tetragonal FrHgLiSe2 (No. 119); DFT-PBEsol; formation energy: -0.89 eV per atom
rhombohedral Hf3O8Sc5 (No. 166); hybrid DFT (HSE06); calculated energy band gap: 0.00 eV
Pb4H6Cl10Si4 (P-1); HSE06+D3(BJ); electron effective mass m*: 0.91 m_0
RhPt2Cu4Ni (I4/mmm); r2SCAN+SOC; V/N: 12.7 Å³ per atom
rhombohedral AgF6V (No. 148); DFT-PBEsol; V/N: 14.2 Å³ per atom
rhombohedral Al4Ni3 (No. 166); MACE-MPA-0 (machine-learned potential); elastic stiffness c11: 93.36 GPa; elastic stiffness c12: 98.22 GPa; elastic stiffness c13: 86.14 GPa; elastic stiffness c33: 144.5 GPa; elastic stiffness c44: 50.12 GPa
tetragonal Ag8Ni (No. 139), biaxially strained by +1.5% in the (001) plane; HSE12; V/N: 17.0 Å³ per atom
monoclinic C3H3BrN2O3 (No. 11), under an applied pressure of 6 GPa; rVV10; calculated energy band gap: 2.46 eV
cubic AlFe4Hf (No. 216), up-up-down-down antiferromagnetic order; DFT-PBEsol; DOS within ~0.2 eV of EF: 1.601 states/eV per atom; highest spin magnetic moment among all atomic sites: 0.844 Bohr magnetons
monoclinic BiLaRb2Se4 (No. 10), under an applied pressure of 1 GPa; DFT-PBEsol; compression modulus: 40 GPa
C7H10NO5P (P-1), at 2 GPa; r2SCAN+D3(BJ); lowest optical-branch frequency at the BZ center (negative for an imaginary mode): 68.05 cm⁻¹
monoclinic lanthanum monosilicate (No. 15), biaxially strained by -3% in the (001) plane; DFT-PBEsol; lowest optical-branch frequency at the BZ center (negative for an imaginary mode): 21.41 cm⁻¹; direction-averaged optical dielectric constant: 3.699; orientationally averaged refractive index in the long-wavelength limit: 1.923; vs observed: unstrained La2SiO5 (P21/c): refractive index 1.855 (at 589 nm, middle principal value)
hexagonal Hg3Ru2Y (No. 191), at the lattice parameters of YRu2Zn3; hybrid DFT (HSE06); calculated energy band gap: 0.00 eV
rhombohedral RbScTe2 (No. 166); DFT-PBEsol; electron effective mass m*: 0.58 m_0
tetragonal O8Pb5Sn3 (No. 107); DFT (r2SCAN); electron effective mass m*: 0.34 m_0
C15 Cr2Zr (No. 227); DFT-PBEsol; lowest optical-branch frequency at the BZ center (negative for an imaginary mode): 188.5 cm⁻¹